Simulation summary

We ran GGA-PBEsol on Ca$_3$CdNb$_2$O$_9$ (space group P-3m1, #164) (remark: doubtful) and found that its hole mass (harmonic mean over directions) is 1.199 m_e.
We ran mBJ on MoBiF6 (space group R-3) (remark: doubtful) and found that its hole mass (harmonic mean over directions) is 3.550 m_e.
We ran HSE on Cs$_3$Tl$_2$GaO$_6$ (space group C2/m, #12) (+1.5% (010) biaxial strain, out-of-plane dimension fixed) (remark: doubtful) and found that its hole mass (harmonic mean over directions) is 2.127 m_e.
When C$_8$H$_6$S$_2$ (space group P2$_1$/c, #14) is calculated with HLE17, the hole mass (harmonic mean over directions) is 7.196 m_e.